Computed values

At the GGA-PBEsol level, Zn$_{4}$Hf$_{3}$SnO$_{12}$ [P$\bar{1}$] shows a ΔH$_{f}$ of -2.4 eV per atom. At the r2SCAN+SOC level, Sc3Pt2In [P4/mmm] (remark: doubtful: it includes the strain energy of another functional's geometry) shows a ΔH$_{f}$ of -1.1 eV per atom. According to r2SCAN+SOC, Ti$_{4}$Pt$_{5}$Zn [P4/mmm] (remark: doubtful: it includes the strain energy of another functional's geometry) has a ΔH$_{f}$ of -0.9 eV per atom. At the GGA-PBEsol level, Ti3CN2 [P4/nmm] shows a ΔH$_{f}$ of -1.6 eV per atom.